First-principles data

1. C at the Σ3 (112)[1-10] CTB in BCC W, interstitial, 2.71 solute atoms per nm²: r2SCAN minimum C-W distance 2.05 Å, net Bader charge of the C solute atom -1.74 e, Δδn (normal expansion, relative to clean GB) 0.12 Å